Computed values

formula  symmetry  system  theory  remark  energy of formation [eV per atom]
Ca6SnSiO2  P4/mmm  -  PBEsol+D3  -  -1.77
In2F3  C2/m  -  PBEsol  -  -1.99
UAu2Ge2  I4/mmm  -  HSE06  not the ground state; doubtful: it includes the strain energy of another functional's geometry  -0.42
Ga3PAs2  P-3m1  -  PET-OMat-S (machine-learned potential)  -  -0.02
LiYbMn2P2  P-3m1  -  PET-OMat-S (machine-learned potential)  not the ground state  -0.79
Sn4SiGe3  R3m  -  SevenNet-l3i5 (machine-learned potential)  -  0.07
MgZrFeGe2  C2/m  -  PBEsol  -  -0.44
Y3ScO6  R-3  -  r²SCAN  -  -3.93
Nb2MoSe4Te2  P-6m2  -  vdW-DF-cx  doubtful: it includes the strain energy of another functional's geometry  -0.65
AlBNAs  P3m1  -  revTPSS  doubtful: it includes the strain energy of another functional's geometry  -0.32
TiTa2WS8  P2/m  -  BEEF-vdW  -  -1.00
TiW3Co8  P3m1  -  PET-OMat-S (machine-learned potential)  -  -0.06
CoCu5  C2/m  -  PBEsol  -  0.11
CoNi2Ag3In6  Pm  -  PBEsol  -  -0.02
MgFe2Pd9  I4/mmm  I4/mmm order with 67% unlike pairs  PBEsol  -  -0.21
UPt5Al2  I4/mmm  -  LDA  -  -0.80